r2SCAN+rVV10//rev-vdW-DF2 gives cyclo-CH2CH2CH2CH2CH2CH2/TiN(100) (N/Ti termination) (remark: the same calculation in rev-vdW-DF2 missed its lab check on binding energies) an adsorption free energy in the harmonic approximation at 200 °C and 10 Pa of 0.53 eV, an adsorption free energy in the harmonic approximation at 300 °C and 10 Pa of 0.75 eV and an adsorption free energy in the harmonic approximation at 400 °C and 10 Pa of 0.97 eV. DFT-r2SCAN predicts that an O atom (bonded to 2 In and 1 Ga; 2.60 Å from the defect) at an O vacancy (charge +2; the missing O was bonded to 4 In; nearest metals In at 2.0 Å, In at 2.2 Å, In at 2.5 Å, Ga at 3.2 Å and In at 3.5 Å) in amorphous In-Ga oxide (In:Ga = 1:2) (remark: such values missed their lab check; a learned potential made the glass; includes a lasting rearrangement of the glass) has a ¹⁷O NMR quadrupolar coupling parameter C_Q of 4.69 MHz and a quadrupolar asymmetry parameter ηQ of 0.19. PBE0-D3(BJ)//ωB97X-D3(BJ) predicts that the gas-phase dissociative ionization e⁻ + iPrNH2 → NHiPr + H⁺ + 2 e⁻ (parent molecule: isopropylamine) has a thermochemical threshold at 0 K of 17.73 eV. LAK on r2SCAN geometries gives an O atom (bonded to 1 In and 2 Ga; 2.76 Å from the defect) at an O vacancy holding one H (charge -1; as H on metal; the missing O was bonded to 1 In, 1 Ga and 1 Zn; nearest metals Ga at 1.7 Å, Zn at 1.9 Å, Zn at 2.9 Å, In at 3.2 Å and In at 3.6 Å) in low-density a-InGaZnO4 (ρ = 5.24 g/cm³) (remark: such values missed their lab check; a learned potential made the glass; it may ionize in a larger cell; metals trap two of the electrons, and in HSE06 such forms are almost never as stable as charge +1) a ¹⁷O NMR quadrupolar coupling parameter C_Q of 4.93 MHz. DFT-r2SCAN predicts that a Ga atom (bonded to 4 O; 3.75 Å from the defect) at an O vacancy holding two H (charge +2; as one H on metal and a hydroxyl; the missing O was bonded to 3 In and 1 Ga; nearest metals Ga at 1.7 Å, In at 2.3 Å, In at 2.6 Å, In at 2.9 Å and In at 3.3 Å) in amorphous indium gallium zinc oxide with an atomic ratio of In:Ga:Zn = 3:1:1 (remark: such values missed their lab check; a learned potential made the glass) has a ⁷¹Ga quadrupolar coupling constant C_Q of 14.4 MHz and a quadrupolar asymmetry parameter ηQ of 0.40. r2SCAN+rVV10 predicts that HNEtMe adsorbed on amorphous HfO2 with 6.7 OH per nm² (0.84 intact molecules per nm²) (remark: not checked against measurements; one small patch, and a learned potential made the glass) has an energy of adsorption, negative when adsorption is favorable of -1.39 eV. transition-state theory on optB88-vdW//r2SCAN+rVV10 predicts that the reaction Ru(dmbd)(CO)3 → Ru(dmbd)(CO)2* + CO (Ru(dmbd)(CO)3 = tricarbonyl(2,3-dimethylbutadiene)ruthenium) on β-Si3N4(0001) with 6.0 OH/nm² and 6.0 NH/nm² (at a gas pressure of 10 Pa, in a 1.50 nm² simulation cell) (remark: r2SCAN+rVV10 missed its lab check on sticking probabilities; the slab has a lower form; with estimated vibrations) has a kB T² d ln k/dT for the reaction from the adsorbed state at 250 °C of 1.46 eV, a decadic logarithm of the rate coefficient in s⁻¹ for reaction out of the adsorbed state at 250 °C of -0.6, a log10 of the reverse rate constant in s⁻¹ at 250 °C of 11.0 and a log10 of the fraction of impinging molecules that react at 250 °C of -12.4. DFT-HSE06 gives NiGa5 (I4/mcm) (r2SCAN structure) a ⟨vF⟩ of 10.6 ×10⁵ m/s.